The recoil ejection of OH from the surface of hydroxylated monoclinic HfO2(-111), with 2.3 terminal OH, 2.3 bridging OH and 2.3 H2O per nm² (single trajectory, recoil energy 8.088 eV, whole OH group kicked along the outward surface normal, 1 O–Hf bond to the surface, group's O atom 0.56 Å below the topmost atom, 1.31 nm² cell, 0 K) was studied in r²SCAN molecular dynamics (remark: the fragment may still share charge with the slab where its flight was stopped), where its ΔE_pot at 5.74 fs equals 0.98 eV, its ΔE_pot at 11.95 fs equals 2.09 eV, its ΔE_pot at 17.64 fs equals 2.85 eV, its ΔE_pot at 25 fs equals 3.59 eV, its ΔE_pot at 32.88 fs equals 4.09 eV and its ΔE_pot at 41.33 fs equals 4.56 eV. Within rev-vdW-DF2, the band of the Si-O stretch of OH bonded to Si (one mode per cell) at the reacting site after the step O-SiMe3* + MgCp2 → O-Mg(C5H5)* + Si(C5H5)Me3 (earlier: SiMe3(NMe2) binds at O-H and loses NMe2 as HNMe2) on α-cristobalite SiO2(101) with 4.9 single silanols per nm² (1.6 nm² cell) (remark: such values missed their lab check in r2SCAN+rVV10; the product may have lower forms) is found to have a ν̃_harm of 889 cm^-1. The C_Al–Mg_Al pair in corundum (aluminum(III) oxide) (charge +3, spin 3/2, about C1 symmetry, nucleus: O with 3 Al at 1.88 to 2.02 Å, with the most spin) was studied in PBEsol on HSE06 geometries (remark: the ground state is unsure), where its Fermi contact hyperfine coupling a_iso of ¹⁷O equals -9.97 MHz, its anisotropic ¹⁷O hyperfine coupling constant b (A∥ = a + 2b) equals -28.8 MHz, its ¹⁷O nuclear quadrupole coupling e²Qq/h equals -7.60 MHz and its spin density integrated over the atom's Voronoi cell equals 0.606 electrons. An ordered monolayer of the carboxylic acid C9H18O2 (R-COOH → RCOO* + H*, R = octyl, H* on a surface anion) on unpassivated (110) face of rutile-structured TiO₂ (molecules packed at 5.23 per nm², 2 to a cell) was studied in rev-vdW-DF2 (remark: this kind of calculation missed its lab check; sensitive to the slab's thickness; such tilts were far too large; not every molecule is bonded to the surface; protons moved, so the layer isn't quite the equation's product), where its mean chain tilt from the substrate normal equals 28.5 °. Within GGA-PBEsol, the Cl_O–Vac_O pair in wurtzite beryllium monoxide in #186 (lowest-energy structure on the migration pathway) (remark: the pair may not be bound; a rival form or path lies close; not checked against measurements) is found to have a lowest principal value of the elastic dipole tensor for q = +3, EF = E_VBM (positive = expansive) of 19.4 eV, an intermediate principal value of the elastic dipole tensor (positive = expansive) for charge state +3, Fermi level at the VBM of 19.6 eV and a largest elastic dipole eigenvalue at charge +3, Fermi energy at the valence-band maximum (positive if the lattice expands) of 36.2 eV. Within r2SCAN meta-GGA, the Sc_Si–Si_C pair in 4H-carborundum in #186 (4H polytype, charge +3, Cs symmetry, atom: the defect's Si, with 4 C, 1 Sc and 3 Si as neighbours) is found to have a largest principal self-force constant with all other atoms frozen of 33.3 eV/Å², a middle eigenvalue of the on-site force-constant matrix with all other atoms held fixed of 29.2 eV/Å² and an on-site IFC (softest axis, other atoms fixed) of 23.6 eV/Å². Within r²SCAN+rVV10//rev-vdW-DF2, the reaction Ru(Me-amd)2(CO)2* + O* → Ru(Me-amd)2(CO)* + CO2* on Ru(0001) (Me-amd: N,N'-dimethylacetamidinate) (remark: the same calculation in rev-vdW-DF2 missed its lab check; the saddle is only one stage's, and another may be higher; a lower path, on which other bonds change too, may exist; the barrier may be far too high, as the path may not begin at the reactant's lowest pose; DFT didn't follow the whole path) is found to have an energy barrier measured from the isolated adsorbed reactants of 2.39 eV. An O atom (of a hydroxyl; neighbours In at 2.25 Å (which has 3 O), In at 2.27 Å (6 O), In at 2.34 Å (6 O); H at 0.986 Å; 0.99 Å from the defect) at interstitial H (charge -1; as a hydroxyl; nearest metals In at 2.3 Å, Zn at 2.5 Å, In at 2.5 Å, In at 2.7 Å and Zn at 3.0 Å) in amorphous In-Ga-Zn oxide (In:Ga:Zn = 5:1:3) was studied in LAK on r²SCAN geometries (remark: such values missed their lab check; a learned potential made the glass; metals trap two of the electrons, and in HSE06 such forms are almost never as stable as charge +1; includes a lasting rearrangement of the glass), where its ¹⁷O quadrupole coupling C_Q (eQV_zz/h) equals -4.47 MHz and its asymmetry parameter η of the electric field gradient tensor equals 0.10. Within r²SCAN+rVV10, t-phase HfO₂ (P42/nmc) with 6.25% Gd (cation-site basis) and 1.56% compensating O vacancies (O-site basis) (-1% biaxial strain relative to the polar phase's (001) plane, lowest-energy orientation for this phase, one Hf₃₀Gd₂O₆₃ SQS cell) (remark: not checked against measurements; the tetragonal cell is distorted, and is tetragonal only on average) is found to have an intermediate pseudocubic lattice constant of 5.114 Å. Within HSE06 on r²SCAN geometries, Cl interstitial at the perfect screw dislocation in Si (elemental silicon) in #227 (Burgers vector 1/2⟨110⟩, line along ⟨110⟩, core structure: glide set, reconstructed with a double period, one defect per 15.4 Å of line) (remark: not checked against measurements) is found to have a lowest-formation-energy charge state in the dislocation core, EF at midgap of 1 e, a ground-state charge of the defect in bulk material away from the dislocation, EF at the middle of the band gap of 1 e and an ε(+1/0) − E_VBM in the bulk of 1.10 eV. Within r2SCAN meta-GGA, a Zn atom (bonded to 4 O; 3.73 Å from the defect) at an O vacancy (charge 0; the missing O was bonded to 1 In and 3 Zn; nearest metals Zn at 1.5 Å, Zn at 2.0 Å, Zn at 2.4 Å, In at 2.5 Å and Zn at 3.1 Å) in amorphous indium zinc oxide with an atomic In:Zn ratio of 1:5 (remark: not checked against measurements; a learned potential made the glass; with the core hole its sign may differ) is found to have an initial-state Zn 1s core-level binding energy shift relative to the Zn average in the defect-free film of -0.07 eV and a change in the atom's initial-state Zn 1s binding energy on introducing the defect of 0.09 eV. The N_O–Vac_O pair in rutile germanium(IV) oxide in #136 (charge +4, C1 but nearly Cs symmetry, local vibrational mode: the 2nd highest of 2, mainly a stretch of Ge-N) was studied in PBEsol at r²SCAN's lattice (remark: its lab check passed, but had no case like this), where its ν_harm equals 953 cm^-1. Within r²SCAN on r²SCAN+rVV10 geometries, a surface Ti atom (bonded to 5 N, and to Si of the adsorbate; 0.1 Å below the adsorbate-free surface's top heavy atom; one of 2 alike) beside the adsorbed product of the step Si2Cl6 → SiCl3* + SiCl3* (SiCl3 = trichlorosilyl) on bare TiN(100) (coverage 0.86 per nm²) (remark: the product may have lower forms) is found to have a Ti Bader charge (ground state) of 1.79 e and a Bader atomic charge q(Ti) in the core-hole final state, hole charge counted of 1.41 e. Within transition-state theory with Eckart tunneling on ωB97M-V//ωB97X-D3(BJ), BH₂CH₃ + SiH₄ → BH₃ + SiH₃CH₃ (gas-phase ligand exchange) (remark: not checked against measurements) is found to have a decadic logarithm of the reaction rate constant in cm³ per molecule per second at 100 °C in the high-pressure limit of -24.4, a decadic logarithm of the reaction rate constant in cm³ per molecule per second at 200 °C in the high-pressure limit of -22.2, a decadic logarithm of the reaction rate constant in cm³ per molecule per second at 300 °C in the high-pressure limit of -20.7 and a decadic logarithm of the reaction rate constant in cm³ per molecule per second at 400 °C in the high-pressure limit of -19.6. The reaction O-GaEt2* + H2O2 → O-GaEt(OEt)* + H2O (oxidant's insertion; following O-H* + GaEt3 → O-GaEt2* + C2H6; the grafted Ga is bonded to one O and one OH of the surface) on hydroxylated β-Ga₂O₃(010) surface (5.8 terminal OH nm⁻², 5.8 bridging OH nm⁻²) (1.37 nm² simulation cell) was studied in transition-state theory on ωB97M-V//r²SCAN+rVV10 (remark: not checked against measurements; a higher saddle may lie on the way; a lower path may exist; a structure isn't fully relaxed; the barrier may be largely the molecule's release from another site), where its log10 of the rate constant in s⁻¹ from the adsorbed state at 400 °C equals -1.7. Within rev-vdW-DF2, the band of the bend of OH bonded to In and Zn (mixed with the Ga-O stretch of O bonded to Ga and Si; the lower in wavenumber of 2 such; one mode per cell) at the reacting site after the step O-H* + O-SiH2(NEt2)* → (O)2SiH2* + HNEt2 (earlier: SiH2(NEt2)2 binds at O-H and loses NEt2 as HNEt2) on amorphous InGaZnO4 with 6.9 OH per nm² (1.2 nm² cell) (remark: such values missed their lab check in r2SCAN+rVV10; one small patch, and a learned potential made the glass; the product may have lower forms; less sure, as it couples to atoms that were held) is found to have a ν̃_harm of 590 cm^-1. Sn(OH)₃-OSi(OH)₃ (cluster model of tin silicate) undergoing acid hydrolysis of its Sn-O bond by H₃O⁺ in water (hydrolytic pathway, 1 M etchant, 3 added explicit waters) was studied in r²SCAN-D4/SMD//B3LYP-D4 (remark: this method missed its lab check; includes the metal's uptake of water; the metal may hold too few waters; forms with a further bridge, which can be much lower, were left out), where its relative free energy of the product complex (PC) at 25 °C, with the sum of the isolated reactants set to zero equals -31.1 kJ mol⁻¹. A W atom (bonded to 1 H at 1.89 Å, 1 O at 2.33 Å and 6 W at 2.67 to 3.22 Å; bonded to the added H; in the electrode's outer plane) at H on O's site (1.3 Å outside the electrode's outer plane) in a stack of metal-insulator-metal stack (amorphous HfO₂, W(110) electrodes, O excess of 6.2 atoms/nm²) was studied in LAK ΔSCF on r²SCAN geometries (remark: atoms' shifts narrowly missed their lab check; one small model of the interface; the stack has a lower, rebuilt form), where its W 4f binding energy shift with respect to the same atom without the defect equals -0.25 eV. Within transition-state theory on r²SCAN+rVV10, a single Ga adatom on bare GaAs(110) (remark: this method missed its lab check on barriers) is found to have a site-to-site jump frequency per path along the easiest direction at 25 °C of 6.1e+09 s⁻¹, a site-to-site jump frequency per path along the easiest direction at 100 °C of 1.9e+10 s⁻¹ and a site-to-site jump frequency per path along the easiest direction at 250 °C of 6.8e+10 s⁻¹. One impact of a neutral 25 eV Ar atom on rearranged form of bare β-Si3N4(0001) (incident along the normal, on a line that passes 0.67 Å from N 0.5 Å below the top and 1.64 Å from Si 0.9 Å below the top, slab at 0 K, depths below the host's highest atom, negative above it) was studied in r²SCAN molecular dynamics (remark: one trajectory, not a mean), where its substrate kinetic energy Ek at 42 fs equals 8.80 eV, its substrate kinetic energy Ek at 55.1 fs equals 5.39 eV, its substrate kinetic energy Ek at 116.8 fs equals 6.01 eV, its substrate kinetic energy Ek at 167.3 fs equals 6.20 eV, its substrate kinetic energy Ek at 220.2 fs equals 7.83 eV and its substrate kinetic energy Ek at 253.4 fs equals 6.01 eV. the step in which adsorbed CCHCHCHCC and adsorbed O react to give adsorbed CCCHCHCC and adsorbed OH on Rh(100) was studied in r²SCAN+rVV10//rev-vdW-DF2 (remark: the same calculation in rev-vdW-DF2 missed its lab check), where its energy barrier measured from the isolated adsorbed reactants equals 1.61 eV. the second transition state in the aqueous cleavage of the Si-O bond of Si(OH)3-OAs(OH)2 (a cluster model of arsenic-doped oxide) by H2PO4⁻ (3 further explicit waters, etchant at 1 mol/L, associative path; at this point: Si-O breaks and H transfer) was studied in B3LYP-D4/C-PCM, where its Si–O(leaving group) distance equals 1.992 Å and its imaginary frequency magnitude equals 759 cm^-1. The Mn_Ga–Zn_Ga pair in GaN (gallium mononitride) (charge 0, spin 3/2, about Cs symmetry, nucleus: N with 1 Mn at 1.81 Å, 2 Ga at 1.97 Å and 1 Zn at 2.13 Å, 1.81 Å from the atom with the most spin) was studied in DD-PBE0 on HSE06 geometries, where its isotropic hyperfine parameter A_iso of ¹⁴N equals -3.60 MHz, its ¹⁴N anisotropic hyperfine constant b (A∥ = a + 2b) equals -1.95 MHz, its e²Qq/h (¹⁴N) equals 1.30 MHz and its spin density integrated over the atom's Voronoi cell equals -0.088 electrons. An Ir atom (bonded to 5 C, and to 3 Ir of the surface) of intact adsorbed (1,5-cyclooctadiene)(ethylcyclopentadienyl)iridium on bare Ir(111) (coverage 0.63 per nm²) was studied in RPBE ΔSCF on r²SCAN+rVV10 geometries (remark: its lab check passed, but had no case like this; partly dissociated, with a bond stretched by over 18%; less sure for a transition metal in a compound), where its EB(Ir 4f7/2) (EF = 0, calibrated to one experimental line) equals 60.77 eV and its iridium 4f7/2 core-electron binding energy shift (ΔCEBE) from the same level in the substrate equals -0.04 eV.